DFT results

Within HSE06, CsAuTeSe2 (space group C2/c, monoclinic) is found to have a calculated electronic band gap of 2.00 eV.

NaCl-type strontium sulphide was studied in HSE06, where its calculated electronic band gap equals 3.46 eV. When SrS (Fm-3m) is measured, the band gap is 4.1 eV (298 K).

The (100) surface of FeRh2Co (space group I-4m2) (5.5 Å film) was studied in HSE06, where its calculated electronic band gap equals 0.00 eV.

the lutetium oxyselenide (11-20) surface (space group P6_3/mmc, hexagonal) (t_film = 5.6 Å) was studied in SCAN+rVV10, where its calculated electronic band gap equals 2.28 eV.